Calculated properties

An O atom (neighbours Zn at 1.79 Å (which has 3 O), Ga at 1.87 Å (4 O), In at 2.39 Å (6 O); 3.52 Å from the defect) at an O vacancy (charge +1; the missing O was bonded to 1 In, 1 Ga and 2 Zn; nearest metals Zn at 2.1 Å, Ga at 2.2 Å, In at 2.4 Å, Zn at 2.9 Å and Zn at 2.9 Å) in underdense amorphous InGaZnO4 of density 4.75 g/cm³ was studied in r2SCAN (remark: a learned potential made the glass; this form is never the stable one in HSE06), where its integrated s spin density within the atom's PAW sphere equals 0.002 electrons and its p contribution to the atom's net spin in its projector augmented-wave (PAW) sphere equals 0.042 electrons.